Computed values

According to HSE06+D3, POF (space group P21) (+3.6% uniaxial strain along [001], other dimensions held) has a computed energy band gap of 5.44 eV.

At the DFT (r2SCAN) level, V4N (space group Pm-3m) (+0.5% biaxial strain parallel to (110)) shows a D_calc of 6.076 g/cm^3, a mean nearest-neighbour (NN) spacing of 2.106 Å, a shortest V nearest-neighbour distance of 1.946 Å, a largest V–ligand distance in the first coordination shell of 2.778 Å and an out-of-plane strain normal to (110) of -1.334 %.

According to DFT (r2SCAN), Rb2CaSe2O8 (space group R-3m) has a mean atomic volume of 15.6 Å³ per atom.

According to DFT (r2SCAN), ReB3 (space group R-3m) (-3% biaxial strain in the (0001) plane) has an out-of-plane strain normal to (0001) of 2.451 %.

At the MACE-MPA-0 (machine-learned potential) level, CoRhNi4Al8 (space group P2/m) shows a mean atomic volume of 13.5 Å³ per atom.

At the SevenNet-l3i5 (machine-learned potential) level, Pd4Cu3Sn2 (space group C2/m) (+2% biaxial strain in the (100) plane) shows an E_strained − E_unstrained of 6.034 meV atom⁻¹ and a mean biaxial stress (tension positive) of 3.102 GPa.

At the PET-OMat-S (machine-learned potential) level, Mg3HgTeSe3 (space group Ima2) shows a Hill shear modulus of 14.25 GPa, a Young's modulus (Voigt–Reuss–Hill average) of 38.29 GPa, a highest Gamma-point phonon wavenumber of the calculated cell of 298.1 cm^-1, an energy relative to the R3m ordering of 3.243 meV atom⁻¹, a ν (Hill average) of 0.343 and a speed of sound (longitudinal, polycrystalline) of 3.649 km s⁻¹.

According to DD-RSH-CAM, BeHgZn2Te2Se2 (space group P1) has a computed lowest direct bandgap of 2.158 eV.

At the BEEF-vdW level, Re3Ir (space group Pm-3m) (using the Mn3Ir cell parameters) shows an elastic constant C44 of 534.5 GPa, a ν (Hill average) of 0.312, a speed of sound (longitudinal, polycrystalline) of 7.268 km s⁻¹, a polycrystalline shear wave velocity of 3.799 km s⁻¹ and a Debye temperature ΘD from the average sound velocity of 553.2 K.

At the DFT (r2SCAN) level, Ta2B (space group I4/mcm) shows a unit cell dimension a of 5.790 Å, a unit cell dimension c of 4.873 Å, a D_calc of 15.15 g/cm^3, a mean nearest-neighbour (NN) spacing of 2.464 Å, a shortest Ta nearest-neighbour distance of 2.477 Å and a largest Ta–ligand distance in the first coordination shell of 3.110 Å. As measured, Ta2B (I4/mcm) has a = 5.778 Å (tetragonal) and a density of 15.18 g/cm³ (C16, tetragonal, calculated from the unit cell).

At the rSCAN level, RbBrCl2 (space group R-3m) (+1% biaxial strain parallel to (0001)) shows a direction-averaged hole mass mh (harmonic mean) of 2.334 m_e.

At the mBEEF level, SnReS2Se2 (space group C2/m) (remark: doubtful: it includes the strain energy of another functional's geometry) shows an enthalpy of formation of -0.12 eV/atom.

At the PET-OMat-S (machine-learned potential) level, CaCuFeGe2 (space group I-4m2) (remark: not the ground state; without LO-TO splitting) shows a highest Γ-point phonon frequency of 246 cm^-1.

According to DFT (r2SCAN), MnNi2Al3 (space group P4/mmm) has a mean atomic volume of 12.4 Å³ per atom.

At the DFT (PBEsol) level, BaIn4Sb2 (space group C2/m) shows a mean atomic volume of 29.8 Å³ per atom.

At the AM05 level, Ni2CuIn4 (space group R-3m) (using the Ni2CuSn4 cell parameters) shows an electronic density of states near the Fermi level (within about 0.2 eV) of 0.523 states/eV per atom.